Simulation summary

r²SCAN run on amorphous-phase InGaZnO4, O atom (bonded to 2 In and 1 Ga; 2.71 Å from the defect) at an O vacancy holding one H (charge +1; as H on metal; the missing O was bonded to 3 In and 1 Zn; nearest metals In at 2.1 Å, In at 2.3 Å, In at 2.4 Å, Zn at 2.4 Å and Zn at 3.0 Å) (remark: such values missed their lab check; a learned potential made the glass) finished: electric quadrupole coupling constant C_Q of the O-17 nucleus = 2.93 MHz, EFG tensor asymmetry = 0.11